Simulation summary

tetragonal HfSnGe2O8 (space group I-4) (+0.8% [001] uniaxial strain) was studied in HSE06@PBE, where its calculated direct band gap equals 4.166 eV.